First-principles data

formula	symmetry	system	functional	remark	result	measured
In$_4$TeSe$_2$S	No. 156	-	PBE+D3(BJ)	-	density 5.349 g/cc; mean NN distance 2.680 Å; unit cell dimension a 4.070 Å; c-axis length 16.81 Å; average distance from the In site to its 4 nearest neighbors 2.710 Å	-
CdZnIn$_4$O$_8$	No. 216	-	HSE06@PBE	-	calculated band-gap energy 2.65 eV	-
InGaO$_3$	No. 140	at 7.5 GPa	PBEsol	-	hole effective mass (harmonic mean over directions) 0.892 m_0	-
hexagonal LaCl$_3$	-	+2.4% biaxial strain in the (0001) plane	PBE	-	static relative permittivity 10.4	unstrained LaCl3 (hexagonal, P63/m): static permittivity 8.45 (single crystal, in the basal plane, 293 K, IR reststrahlen reflection fit)
NbWMo2S8	Pmm2	+2.4% uniaxial strain along [100], other dimensions held	rev-vdW-DF2	-	electronic density of states near the Fermi level (within about 0.4 eV) 0.297 states/eV per atom; E(ε) − E(0) 6.205 meV/atom; σ (uniaxial, tension positive) 4.740 GPa	-
SnSb$_2$Te$_4$	-	sheet	HSE06	doubtful: the step to a band edge, which was taken from another method's bands, may not hold here	ionisation energy 4.92 eV	-
L12 Pd3Pt	Pm-3m	-	r²SCAN	-	average volume per atom 15.0 Å^3/atom	-
Hf$_2$GeSiO$_8$	No. 35	-	SevenNet-l3i5 (machine-learned potential)	-	formation enthalpy -2.71 eV atom⁻¹	-
CuAu-ordered GaAs$_{0.5}$P$_{0.5}$	-	-	PBE+D3(BJ)	-	m$_e$* 0.06 m_0	-
BaNi$_9$Si$_4$	No. 140	-	PBE	-	average volume per atom 12.9 Å^3/atom	-
Nb$_8$CN$_7$	No. 12	-1% uniaxial strain along [100]	PBEsol	-	average volume per atom 10.4 Å^3/atom	-
alpha-Si3N4	P31c	-1.5% biaxial strain in the (0001) plane	GFN1-xTB (tight binding)	-	E(ε) − E(0) 5.686 meV/atom; average in-plane normal stress (+ tensile, − compressive) -5.344 GPa	-
YGa$_2$	No. 191	+1.5% uniaxial strain along [0001]	r²SCAN	without LO-TO splitting	highest optical phonon frequency at Γ 279 cm-1	-
α-quartz SiO2	P3221	-	PBE+D3(BJ)	-	m$_e$* 0.51 m_0	SiO2 (amorphous): electron mass 0.5 m_e (film, tunnelling effective mass, thermally grown thin oxide, Fowler-Nordheim tunnelling)
PtMoSe$_3$Te	No. 156	-	PBEsol	-	electronic density of states near the Fermi level (within about 0.2 eV) 0.551 states/eV per atom	-
InGaAlP$_3$	No. 44	-1% biaxial strain in the (001) plane	GFN1-xTB (tight binding)	-	E(ε) − E(0) 1.382 meV/atom; average in-plane normal stress (+ tensile, − compressive) -0.973 GPa	-